Computed values

- (100)-oriented ferroelectric orthorhombic hafnium oxide surface, 7.8 Å thick: DFT (PBEsol) conduction band minimum below the vacuum level 3.17 eV; vs experimental value: HfO2 (phase not stated): electron affinity 2.5 eV
- intermetallic Ni₂CuSn in Ama2: DFT (PBE) formation energy -0.07 eV/atom
- In₃P₂As in P3m1, Ru_{In} defect (next to 1 As and 3 P), 1 out of 12: DFT (LDA) (remark: doubtful: it includes the strain energy of another functional's geometry) energy of substitution 1.71 eV
- (001)-oriented rock salt nickel hydride surface, 5.6 Å thick: DFT (PBE) separation of the film's two opposite outermost atomic planes 4.031 Å, minimum atomic pair distance r_min 1.782 Å
- TiCo₆Si₃Ge₃ in P3m1: LDA (VWN) (remark: doubtful: it includes the strain energy of another functional's geometry) ΔE_mix vs. P6/mmm TiCo₆Ge₆ and P6/mmm TiCo₆Si₆ 15.09 meV/atom
- In₂GaTe₃ (indium gallium telluride) in P3̄m1, Te_{In}[0] defect, 24-atom simulation cell, with respect to the elemental phases: DFT (PBEsol) defect formation energy 0.90 eV
- InAl₂P₂As in Imm2: hybrid DFT (HSE06) calculated smallest direct gap 1.904 eV
- niobium phosphide (NbP) in I4₁md, (110)-oriented surface, 8.2 Å thick: DFT (PBE) work function φ 3.91 eV
- RuRhAl2 in P4/mmm, (110) surface, 10.5 Å film: DFT (PBEsol) E_surf 2.45 J m-2
- titanium dioxide (TiO₂) in P6₂22, (101̄1)-oriented surface, 7.8 Å thick: PW91 (remark: doubtful: it includes the strain energy of another functional's geometry) E_surf 0.32 J m-2; vs experimental value: TiO2 (rutile, P42/mnm): mean surface energy 2.2 J/m² (anhydrous surface)
- BP in R-3m, (11-20) surface, 8.1 Å film: hybrid DFT (HSE06) calculated bandgap 1.08 eV; vs experimental value: bulk BP (adamantine, F-43m): band gap 2.0 eV (300 K)
- (010)-oriented Ga₄PAs₂Sb surface in Cm, 8.2 Å thick: DFT (r2SCAN) ionisation energy 5.20 eV